First-principles data

crystal & symmetry & case & method & result \\
\hline
GeBi$_{2}$Sb$_{2}$Te$_{7}$ & P$\bar{3}$m1 & +1% (0001) biaxial strain & GLLB-SC & theoretical smallest direct gap 0.539 eV \\
L12 AuAg$_{3}$ & Pm$\bar{3}$m & - & DFT (r2SCAN) & N(E) within ~0.2 eV of E$_{F}$ 0.290 states/eV per atom \\